DFT results

crystal	symmetry	system	method	remark	result
Cd₈Se₅Te₃	Pm	-	HSE	-	calculated maximum bandgap in the neighbourhood of the Fermi energy 1.151 eV; calculated energy separation between the highest filled and lowest empty states 1.151 eV
CdI₃	C2	-	DD-r2SCANH	-	calculated maximum bandgap in the neighbourhood of the Fermi energy 3.597 eV; calculated energy separation between the highest filled and lowest empty states 3.597 eV
KMnCO3F	P-6c2	Au substituting for Mn, 1 in 6	DD-r2SCANH	not the ground state	calculated maximum bandgap in the neighbourhood of the Fermi energy 4.400 eV; calculated energy separation between the highest filled and lowest empty states 4.400 eV; total spin magnetic moment of the cell 24 μB; largest on-site spin moment 4.490 μB
Mo₄S₅Te₃	Pm	Sb substituting for Te (site 1 of 3), site fraction 1/6	HSE06+D3(BJ)	doubtful: a hybrid seldom loses a moment, so this one has probably kept a false state from its start	calculated maximum bandgap in the neighbourhood of the Fermi energy 0.887 eV; calculated energy separation between the highest filled and lowest empty states 0.000 eV; total spin magnetic moment of the cell 0.000 μB; largest on-site spin moment 0.003 μB